P on As's site at the perfect screw dislocation in GaAs [F-43m] (Burgers vector 1/2⟨110⟩, line along ⟨110⟩, core structure: glide set, reconstructed with a double period, one defect per 16.0 Å of line) was studied in DFT (r2SCAN), where its d_min(P–X) in bulk, X = any neighboring atom, charge state 0 equals 2.39 Å, its Löwdin charge of P in the bulk, charge state 0 equals -0.07 e and its relaxation volume in the bulk, charge state 0 equals -5.4 Å^3.